Computed values

V2AlC MAX phase (P63/mmc), Hf substituting for V, 1 in 16; DFT-r2SCAN; lattice constant a: 2.906 Å; lattice constant c: 13.23 Å; mean distance from the doped site to its 3 nearest neighbours: 2.170 Å; change in volume per atom: 2.460 %
chalcopyrite ZnSnAs₂ (I4̄2d), Zr_{Sn}, 1 out of 8; DFT (LDA) (remark: doubtful: it includes the strain energy of another functional's geometry); substitution energy: -0.3 eV
monoclinic MgPd₃P (P2₁/m); PET-MAD-S 1.6 (machine-learned potential); formation energy: -0.6 eV/atom
tetragonal Y₅CuIn₄ (P4/mmm), (110) face, 7.4 Å slab; DFT-PBEsol; surface energy: 1.0 J/m2